## a-InGaZnO₄, In atom (neighbours O at 2.08, 2.17, 2.35 and 2.48 Å; nearest metal Ga at 2.97 Å; 1.99 Å from the defect) with the most spin in its sphere at an O vacancy holding one H (charge 0; as H on metal; the missing O was bonded to 1 In, 1 Ga and 1 Zn; nearest metals Ga at 1.8 Å, In at 2.0 Å, Zn at 2.5 Å, Zn at 2.8 Å and Ga at 3.6 Å)
r2SCAN results
remark: a learned potential made the glass; it may ionize in a larger cell; this form is never the stable one in HSE06
integrated s spin density within the atom's PAW sphere: 0.177 electrons
p-orbital spin population in the atom's PAW sphere: 0.071 electrons
local d spin magnetization in the PAW sphere: 0.007 electrons